Simulation summary

Crystal; System; Method; Remark; Charge state of lowest formation energy for EF at the MoS2 monolayer VBM [e]; Stable charge state with the Fermi level at the conduction band minimum of monolayer MoS2 [e]
S vacancy with 2 F atoms added near the interface between amorphous HfO2 and monolayer MoS2; 1.5 Å into the monolayer MoS2 from interface 1; r2SCAN+rVV10; "one site in one model; shallow levels aren't counted"; 0.00; -1